We ran r²SCAN on the recoil ejection of F from the surface of initially bare Si(100), with buckled dimers (p(2×2)), then modified (added F: 10.2 per nm²) (kick along the outward normal to the F atom, which has 1 F-Si bond to the surface and is outermost, 1.18 nm² cell at 0 K) (remark: this method missed its lab check on differences between elements' cohesive energies) and found that its energy to remove a neutral F atom to infinity without relaxation is 5.73 eV. We ran r²SCAN on r²SCAN+rVV10 geometries on a C atom (in C6H18HfN3; bonded to 3 H and N; C-N 1.45 Å) of the adsorbed product of the step Hf(NMe2)4 → Hf(NMe2)3* + NMe2* on adsorbate-free Mo(110) (surface coverage 0.89 nm⁻²) (remark: the product may have lower forms) and found that its ground-state partial charge on C from Bader analysis is 0.40 e. When tetragonal P42/nmc HfO2 with Gd substituting 6.25% of the cation sites and charge-compensating vacancies on 1.56% of the O sites (epitaxially strained to the (001) plane of the polar phase at +3% biaxial strain, in its own lowest-energy orientation, single Hf30Gd2O63 SQS) is calculated with r²SCAN+rVV10 (remark: the tetragonal cell is distorted, and is tetragonal only on average), the volume/cation is 35.35 Å^3 and the σ_in-plane, mean (+ tensile, − compressive) is 5.6 GPa. When the aqueous cleavage of the Si-O bond of Si(CH3)3-OSi(OH)3 (a cluster model of a silylated oxide or low-k film) by HF2⁻ (3 further explicit waters, etchant at 1 mol/L, associative path) is calculated with PBE0-D3(BJ)/SMD//B3LYP-D4 (remark: this method missed its lab check; the change with temperature is unreliable), the per-bond log10 TST rate (rate in s⁻¹) for 1 M etchant at T = 80 °C is -2.3. When a Si atom (bonded to 4 Si at 2.35 to 2.38 Å; 2.6 Å into the Si from the Si/SiO2 interface at the channel's lower face) in a stack of HfO2/SiO2 (IL)/Si(110) is calculated with r²SCAN ΔSCF on HSE06 geometries (remark: atoms' shifts narrowly missed their lab check; one small model of the interface; the frozen core made Si's shifts 12% too large in test molecules), the silicon 2p binding energy minus its average over the interior of the Si layer is -0.01 eV. When SiCl3CH3 adsorbed on Si-terminated t-WSi2(112) is calculated with optB88-vdW//rev-vdW-DF2 (remark: the same calculation in rev-vdW-DF2 missed its lab check), the chemisorption or physisorption energy (negative if bound) is -0.54 eV and the formation energy w.r.t. CH4(g) + SiH4(g) + HCl(g) + H2(g) is -3.00 eV. When an In atom (neighbours O at 2.08, 2.14, 2.21 and 2.30 Å; H at 1.73 Å; nearest metal Zn at 3.23 Å; 1.73 Å from the defect) at interstitial H (charge -1; as H on metal; nearest metals In at 1.7 Å, Ga at 1.9 Å, Ga at 2.9 Å, In at 3.4 Å and In at 3.5 Å) in amorphous-phase InGaZnO4 is calculated with HSE06 ΔSCF on r²SCAN geometries (remark: not checked against measurements; a learned potential made the glass; usually not the lowest form at this charge; without the cell's charged background, about 0.2 eV higher per unit of positive charge), the indium 3d core-level binding energy minus its mean value in the film without defects is 0.13 eV. When a single gas-phase pair of neutral K and Lu atoms (lowest electronic state found, relative to the separated-atom limit) is calculated with scalar-relativistic MP2 (remark: not checked against measurements), the V(r = 1.6 Å) is 15.71 eV, the V(r = 1.8 Å) is 8.288 eV, the V(r = 2 Å) is 5.052 eV, the V(r = 2.2 Å) is 3.104 eV, the V(r = 2.4 Å) is 2.006 eV and the V(r = 2.6 Å) is 1.354 eV. When H⁺ dissociation from aqueous [MnO3(OH)]⁻ to form [MnO4]²⁻ is calculated with r²SCAN-D4/SMD//B3LYP-D4 with 12 explicit outer waters (remark: the same calculation in ωB97M-V/SMD missed its lab check; the method's mean absolute error on like measurements is 2.6 log units; a relaxation didn't converge), the acid dissociation exponent at 25 °C is 4.5. When the SiF3-OAs(OH)2 + HF reaction (aqueous, Si-O cleavage, As-doped oxide cluster model) (3 extra explicit H2O, [etchant] = 1 M, associative pathway) is calculated with ωB97M-V/C-PCM//B3LYP-D4 (remark: this method missed its lab check; in ωB97M-V/SMD it lies below a neighboring minimum, so is no barrier from that side), the free energy of the H-transfer transition state TS3 relative to the isolated reactants at 25 °C is 8.6 kJ mol⁻¹ and the ΔG‡ of TS4 (H transfer) measured from the separated reactants at 25 °C is 15.3 kJ mol⁻¹. When an intermediate of the gas-phase ligand exchange ScBr3 + AlI3 → ScBr2I + AlBrI2 (singlet, with both the old and the new bonds) is calculated with PW6B95-D3(BJ)//ωB97X-D3(BJ) (remark: not checked against measurements), the relative enthalpy at 298 K (vs. separated reactants) is -151.3 kJ mol⁻¹. We ran rev-vdW-DF2 on the elementary step Ta(NH)Br4* → Ta(NH)Br3* + Br* on the N-terminated (10-11) surface of ε-phase TaN and found that its d(Ta–Br) at the transition state for the bond being cleaved is 3.32 Å, its absolute value of the transition-state imaginary frequency, frozen slab is 27 cm-1, its transition-state net Bader charge of the adsorbate is -1.27 e and its zero-point energy correction to the forward activation energy is -0.01 eV. When Al at the Σ3 (111)[1-10] symmetric tilt grain boundary in fcc Rh (one solute atom per 0.75 nm²) is calculated with r²SCAN (remark: not checked against measurements; the host has moments that may be an artifact), the FS segregation energy with the solute in its most stable site on either fracture surface, substitutional site in bulk Rh as zero (negative = bound) is -0.29 eV. We ran rev-vdW-DF2 on TaI3* on Al-terminated Al3Ta(110) (remark: this method missed its lab check on binding energies) and found that its ΔG of adsorption at 200 °C and a pressure of 10 Pa, harmonic adsorbate model is -3.23 eV, its ΔG of adsorption at 300 °C and a pressure of 10 Pa, harmonic adsorbate model is -2.94 eV and its ΔG of adsorption at 400 °C and a pressure of 10 Pa, harmonic adsorbate model is -2.64 eV. We ran rev-vdW-DF2 on Ru(PF3)4 adsorbed on Ru/Si-terminated CsCl-type RuSi(110) and found that its q_Bader(ads) is -0.54 e, its work function change upon adsorption at one adsorbate per 1.7 nm² is 0.42 eV and its highest harmonic wavenumber of the adsorbate is 871 cm-1. We ran RPBE on Cl2 on the bare copper (111) surface (coverage 1.14 per nm², reacted: split into 2 × Cl (on Cu), 1 Cl-Cl bond opened) and found that its shortest Cl-Cu bond length between adsorbate and surface is 2.41 Å.